Calculated properties

compound  system  theory  remark  thermodynamic transition level (+2/0) with respect to the valence band maximum of orthorhombic HfO2 [eV]
an O vacancy with added 2 F near the interface of orthorhombic HfO2(100) on amorphous SiO2  0.3 Å into the orthorhombic HfO2 from interface 1  HISS  one site in one model; involves a charge at which the stack's own anions bond to each other; the same calculation in HSE06 missed its lab check  2.03